{"formula": "C22H30O4S2Si2", "sg": "P-1", "xc": "r2SCAN+rVV10", "electron effective mass along a direction 25° from [1−1−1] [m₀]": 4.5, "electron effective mass along a direction 11° from [101] [m₀]": 17}